DFT results

- Al6GaRu5 (Immm): r²SCAN CIELAB lightness L* 77, CIELAB red-green coordinate a* 0.00, colour coordinate b* 8, C*ab 8
- CoFe3Zr2 (P63/mmc): r²SCAN CIELAB lightness L* 82, CIELAB red-green coordinate a* -1, colour coordinate b* 5, C*ab 5
- Ge4Ru4Sr3 (I-43m): r²SCAN CIELAB lightness L* 70, CIELAB red-green coordinate a* 6, colour coordinate b* 3, C*ab 7
- In3PtRh2Y3 (P-62m): r²SCAN CIELAB lightness L* 74, CIELAB red-green coordinate a* -4, colour coordinate b* -6, C*ab 7
- In12Mg6Sn (R-3m): r²SCAN CIELAB lightness L* 93, CIELAB red-green coordinate a* 0.00, colour coordinate b* 0.00, C*ab 0.00
- CaNi2GeSi (I4mm): r²SCAN CIELAB lightness L* 70, CIELAB red-green coordinate a* 5, colour coordinate b* 2, C*ab 5
- ZrRuC (P-62m): r²SCAN CIELAB lightness L* 77, CIELAB red-green coordinate a* -3, colour coordinate b* 1, C*ab 3
- AgAl4Ca2Zn3 (P-4m2): r²SCAN CIELAB lightness L* 79, CIELAB red-green coordinate a* -2, colour coordinate b* 1, C*ab 2